DFT results

[r2SCAN+rVV10] bare tungsten(110), reaction HfCl4 → HfCl3* + Cl* at a full inhibitor layer of methanesulfonic acid (bound by MeSO3H → CH3SO3* + ½ H2; 6.1 per nm²), supercell area of 1.48 nm² (remark: not checked against measurements; a product has no bond to the surface, and might desorb; includes a rearrangement of the surface; the inhibitors move aside, over an unknown barrier): reaction energy (from the separated reactants to the adsorbed products) = -1.20 eV
[ωB97M-V/SMD//B3LYP-D4] Ge–H bond scission by HF₂⁻(aq) in the Ge(GeH₃)F₂-H cluster model of germanium, associative attack at 1 molar etchant, with 3 more water molecules included explicitly (remark: this method missed its lab check): electronic energy of the reactant complex relative to the separated reactants = -36.1 kJ/mol, electronic energy of the first intermediate relative to the separated reactants (adduct) = -54.7 kJ/mol, electronic energy of the second transition state relative to the separated reactants (Ge-F forms and 2 H transfers) = -1.3 kJ/mol, electronic energy of the second intermediate relative to the separated reactants (adduct) = -2.6 kJ/mol, electronic energy of the third transition state relative to the separated reactants (Ge-H breaks and H transfer) = 47.9 kJ/mol, electronic energy of the product complex relative to the separated reactants = -68.7 kJ/mol